Calculated properties

1. gas-phase dissociative electron attachment e⁻ + SnH3(SiMe3) → SnH3⁻ + SiMe3: B2GP-PLYP-D3(BJ)//ωB97X-D3(BJ) (remark: not checked against measurements) reaction threshold energy from thermochemistry at 0 K 1.17 eV
2. β-gallium oxide, Mg-for-Ga substitution (MgGa), charge +1, spin 1, on the Ga site with 6 O at a mean 2.00 Å, about C1 symmetry, nucleus: Ga with 4 O at 1.82 to 1.90 Å, 4.3 Å from the atom with the most spin, mean of 2 alike: DD-PBE0 on HSE06 geometries atomic spin population (Voronoi partitioning) -0.004 electrons